crystal, symmetry, case, observed, functional, remark, E_surf [J m-2]
gray antimony (Sb), -, "(11-20) facet, 10.9 Å slab", -, DFT-PBE, -, 0.37
potassium trisulfide(100) slab, "Cmc21, #36", 14.3 Å slab, -, DFT-PBEsol, -, 0.27
MgZn2O3(11-20) slab, "P3m1, #156", 4.9 Å slab, -, rigid-ion Morse (force field), -, 1.29
MgCd4STe4(010) slab, "Cm, #8", 6.9 Å slab, -, DFT-PBE, -, 0.25
L12 TiNi3(111) slab, -, 4.1 Å slab, -, MEAM (force field), -, 2.11
MgCd4Se5(11-20) slab, "R3m, #160", 6.5 Å slab, -, PET-OMat-S (machine-learned potential), -, 0.32
periclase (magnesia), -, "(001) facet, 4.3 Å slab", "surface energy 1.2 J/m² (rock-salt, (001) face)", DFT-PBE, -, 0.88
rhombohedral lanthanum oxyfluoride(0001) slab, -, 6.7 Å slab, -, PW91, doubtful: it includes the strain energy of another functional's geometry, 0.78